* H-passivated Si(111) (one H per top-layer Si) after substitution of F for H at 0.9 nm⁻², recoil ejection of F from the surface, topmost F, bonded to 1 surface Si atom, initial velocity along the outward normal, 1.15 nm² supercell, T = 0 K: r²SCAN (remark: this method missed its lab check on differences between elements' cohesive energies) frozen-atom removal energy (to take neutral F far away with every atom frozen) 5.82 eV